Computed values

MeCp adsorbed on Rh(100); rev-vdW-DF2; q_Bader(ads) -0.16 e; Δφ on adsorption at 1.16 nm² per adsorbate -0.82 eV; ω_max of the adsorbate (harmonic) 3097 1/cm